DFT results

Crystal; Space group; System; Method; Remark; Result
OH-terminated β-Ga2O3(010) (5.8 terminal and 5.8 bridging groups per nm²) with 2.9 HCl adsorbed per nm²; -; lateral cell area of 1.37 nm²; r²SCAN+rVV10; from a provisional projection; "mean H-O ICOHP for added H bonded to 1 O -8.79 eV; average H–O ICOBI of added H atoms coordinated to 1 O 0.69"
HfSiO4; No. 141; silicon-on-hafnium antisite, charge +2, spin 1, about C1 symmetry, nucleus: Si with 5 O at 1.70 to 1.91 Å and 1 Si at 2.52 Å, part of the defect, 2.68 Å from the atom with the most spin; HSE06 hybrid DFT; "a lower, rearranged state exists; the isotropic part lacks core polarization"; "Fermi-contact hyperfine coupling a for silicon-29 0.65 MHz; silicon-29 dipolar hyperfine coupling constant (A∥ − A_iso)/2 -0.26 MHz"
low-density a-InGaZnO4 (ρ = 5.24 g/cm³); -; "O atom (bonded to 2 In, 1 Ga and 1 Zn; to 2 In and 2 Zn without the defect; 2.20 Å from the defect) at an O vacancy (charge 0; the missing O was bonded to 2 In and 1 Ga; nearest metals In at 1.7 Å, In at 1.8 Å, Ga at 2.2 Å, Ga at 2.9 Å and In at 3.4 Å)"; r2SCAN meta-GGA; "not checked against measurements; a learned potential made the glass; with the core hole its sign may differ"; "initial-state O 1s core-level binding energy shift relative to the O average in the defect-free film -0.22 eV; initial-state O 1s core-level binding energy shift relative to the same atom in the defect-free structure 0.02 eV"
loss of GeH3 from Zn(GeH3)Cl to give ZnCl in the gas phase; -; -; B2GP-PLYP-D3(BJ)//ωB97X-D3(BJ); not checked against measurements; bond dissociation energy at 0 K 2.98 eV
cyclo[C(CHCH)CHCHCHCHCH]_ads → cyclo[C(CHCH)CCHCHCHCH]_ads + H_ads at the ruthenium (10-15) surface; -; -; RPBE//rev-vdW-DF2; not checked against measurements; ΔE_rxn (species adsorbed separately) 0.21 eV
Si; No. 227; ordered alloy formed by replacing 1 out of every 16 Si atoms with Te, electrically neutral F-43m cell of Si15Te, shear loading along [11-2] on (111), fully relaxed apart from the imposed shear; RPBE; -; "true shear stress τ at γ = 21% 4.01 GPa; true shear stress τ at γ = 24.5% 4.60 GPa; true shear stress τ at γ = 28% 5.22 GPa; true shear stress τ at γ = 31.5% 5.74 GPa; true shear stress τ at γ = 35% 6.01 GPa; true shear stress τ at γ = 38.5% 6.10 GPa"
aminated m-HfO2(001) (3.8 μ-NH2 nm⁻², 3.8 μ-OH nm⁻²); -; "Hf atom (in C6H18HfN3; bonded to 3 N, and to N and 2 O of the surface) of the adsorbed product of the step N-H* + Hf(NMe2)4 → N-Hf(NMe2)3* + HNMe2, θ = 0.95 nm⁻²"; r²SCAN ΔSCF on r²SCAN+rVV10 geometries; "its lab check passed, but had no case like this; the surface is metastable, as it has a lower form; the product may have lower forms; less sure for a transition metal in a compound"; "ΔE_B(Hf 4f7/2) relative to the substrate line -0.94 eV; initial-state part of BE(Hf 4f7/2) − BE(substrate Hf 4f7/2) -0.89 eV; screening component of the substrate-referenced hafnium 4f7/2 binding-energy shift -0.05 eV"
the reaction AlCl4* → AlCl3* + Cl* on Al/Ir-terminated IrAl(110); -; -; harmonic transition-state theory on r²SCAN+rVV10//rev-vdW-DF2; "the same calculation in rev-vdW-DF2 missed its lab check on barriers; an earlier saddle may be higher"; "log10 k_fwd (s⁻¹) at 200 °C 10.2; log10 k_fwd (s⁻¹) at 300 °C 10.6; log10 k_fwd (s⁻¹) at 400 °C 10.9; log10(k_rev/s⁻¹) at 300 °C, per site at unit coverages 5.6"
hydrogenated amorphous silicon carbide (SiC:H) with 42% H (modelled as Si40C44H60); -; reaction Si-C + NH3 → Si-NH2 + H-C of one molecule with one Si-C bond, mean over 3 typical bonds; PBE0-D3(BJ) on r²SCAN+rVV10 geometries; "barely checked against measurements; the glass is a bond-switching model; probably about 0.2 eV too low, to judge by coupled cluster on molecules"; "energy of the transition state with respect to the separated reactants (free molecule and glass) 3.65 eV; activation energy relative to the molecule's lowest-energy state next to the bond 3.17 eV"
gaseous InMe(NHMe); -; name: methyl(methylamido)indium; ωB97X-D3(BJ); -; zero-point vibrational energy 2.407 eV
H in an interstitial site of the Σ3 (112)[1-10] symmetric tilt boundary of CsCl-type RuAl; -; with 2.29 solute atoms per square nanometre; LAK + Landauer transport; the same calculation in r2SCAN missed its lab check on pure metals' clean boundaries; "change in specific resistance relative to the clean grain boundary -0.039 fΩ m²; RA 0.658 fΩ m²; mean probability of electron backscattering at the interface 47.3 %; areal Landauer conductance 0.7186 ×10¹⁵ S/m²"
substrate-free ZrO2 film 6 cation layers thick, cut parallel to the (010) plane of the monoclinic P21/c crystal; -; 2 HCl adsorbed on each surface per 27 Å² cell; r²SCAN+rVV10; not checked against measurements; "σ_surf along the 5.13 Å cell vector (tension-positive convention) -3.03 N/m; surface stress τ transverse to the 5.13 Å unit-cell edge (τ > 0 tensile) -2.38 N/m; absolute off-diagonal component of the surface stress tensor, with one axis along the 5.13 Å cell edge 0.50 N/m"
InAs (F-43m) with Zn on 1.56% of the In sites (2.8×10²⁰ cm⁻³); -; periodic array of neutral dopants, at the undoped r2SCAN+rVV10 lattice, site symmetry -43m; r2SCAN meta-GGA; not checked against measurements; "interatomic distance from Zn averaged over its first nearest neighbors (1NN) 2.476 Å; displacement Δr of Zn relative to the host lattice site 0.00 Å; mean bond distance between the atom to be replaced and its first neighbours in the perfect host crystal 2.634 Å"
coincidence interface of B20 CoSi(001) with TiN(001); -; near-coincidence 4:9 cell, rotated through 0°, TiN layer under -2.4% and -2.4% in-plane strain; r2SCAN meta-GGA; "not checked against measurements; an idealized interface; the interface was relaxed in a higher electronic state"; cleavage work within the CoSi film or substrate, leaving its interfacial layer attached 2.92 J m-2
amorphous In-Zn oxide (In:Zn = 1:2); -; "O atom (bonded to 2 In and 2 Zn; 3.56 Å from the defect) at an O vacancy (charge +2; the missing O was bonded to 2 In and 2 Zn; nearest metals In at 2.2 Å, Zn at 2.3 Å, Zn at 2.4 Å, In at 2.6 Å and Zn at 3.4 Å)"; HSE06 on r²SCAN geometries; "such values missed their lab check; a learned potential made the glass; includes a lasting rearrangement of the glass"; ¹⁷O quadrupolar coupling constant C_Q 2.09 MHz
Rh; Fm-3m; in tension along [111], other stresses relaxed; DFT (PBEsol); past the first instability in r2SCAN; "Cauchy stress at 25% tensile strain 42.2 GPa; Cauchy stress at 27.5% tensile strain 40.9 GPa"
rock-salt TaC(001) / hcp Ru(0001) junction; -; stacking from bottom to top, 3:5 coincidence cell, strain ≤ 2.5%, close-packed rows rotated by 14° from one crystal to the next; r2SCAN meta-GGA; "this method missed its lab check; an idealized interface"; work of adhesion (WoA) at the bottom TaC/top Ru interface 3.12 J m-2
O vacancy with 2 added H atoms near the amorphous Al2O3/amorphous SiO2 interface; -; 0.6 Å into the a-Al2O3 from interface 1; HSE06 hybrid DFT; "one site in one model; shallow levels aren't counted; the passivant doesn't stay bonded at the defect; includes a wider rearrangement of the stack; its depth differs with its charge"; "lowest-formation-energy charge state with the Fermi level at the valence band edge of amorphous Al2O3 4 e; charge state of lowest formation energy at the conduction band minimum of amorphous Al2O3 0.00 e"
interstitial O in amorphous In-Ga-Zn-O with an In:Ga:Zn atomic ratio of 1:1:4; -; at a site where it rests at charge 0 as a peroxide ion, with O bonded to Ga at 1.87 Å, Zn at 2.01 Å, and O bonded to In at 2.10 Å, Ga at 2.16 Å; r2SCAN meta-GGA; "a learned potential made the glass; not checked against measurements, and a related check on crystals missed; the RPA puts such levels lower in energy; one site in one model; includes a lasting rearrangement of the glass; the holes would rather be in the valence band"; E_c − ε(0/2−) 1.41 eV
second transition state in the aqueous cleavage of the Si-O bond of Si(OH)2-O in the ring Si(OH)2O(SiH2O) (a cluster model of strained SiO2) by H3PO4; -; "3 further explicit waters, etchant at 1 mol/L, associative path; at this point: H transfer"; B3LYP-D4/C-PCM; a structure keeps a stray imaginary mode; "length of the Si–O bond to the leaving group 1.792 Å; imaginary frequency magnitude 430 cm^-1"
atomic Cl adsorbed on bare bixbyite Y2O3(111); -; θ = 0.52 nm⁻²; r²SCAN+rVV10; "not checked against measurements; the gap nearly closes, so it's sensitive to the cell and method"; "adsorption energy, negative when adsorption is favourable -2.84 eV; adsorption energy per half Cl2 molecule consumed, free Cl2 as reference -1.53 eV"
amorphous In-Ga-Zn oxide (In:Ga:Zn = 3:1:1); -; "In atom (bonded to 6 O; 2.54 Å from the defect) at interstitial H (charge +1; as a hydroxyl; nearest metals In at 2.5 Å, In at 2.8 Å, In at 2.9 Å, In at 3.1 Å and In at 3.1 Å)"; r2SCAN meta-GGA; "not checked against measurements; a learned potential made the glass; without the cell's charged background, about 0.2 eV higher per unit of positive charge; with the core hole its sign may differ"; "initial-state In 1s core-level binding energy shift relative to the In average in the defect-free film 0.52 eV; initial-state In 1s core-level binding energy shift relative to the same atom in the defect-free structure 0.44 eV"
one F atom replacing one O atom in amorphous In-Ga-Zn oxide (In:Ga:Zn atomic ratio 1:3:2); -; O site, original bond lengths 1.89 Å (Ga) and 1.99, 1.99, 2.00 Å (Zn); HSE06 (relaxed in HSE06); "a learned potential made the glass; not checked against measurements; one site in one model"; "reaction energy for filling the oxygen vacancy with ½F2 (charge state 0 → +1, Fermi level at the CBM, negative if favorable) -4.37 eV; reaction energy for filling the oxygen vacancy with ½F2 (charge state +2 → +1, Fermi level at the CBM, negative if favorable) -4.02 eV"
the aqueous cleavage of the Al-O bond of Al(OH)2(H2O)-OSi(OH)3 (a cluster model of a silicate of Al) by HF with H3O⁺; -; 3 further explicit waters, etchant at 1 mol/L, its parts already together, a path on which the metal first binds the new group; LC-ωPBE-D3(BJ)/SMD//B3LYP-D4; "this method missed its lab check; includes the metal's uptake of water; the metal may hold too few waters; forms with a further bridge, which can be much lower, were left out"; G_rel of the product complex (25 °C, reference: infinitely separated reactants) -34.4 kJ mol⁻¹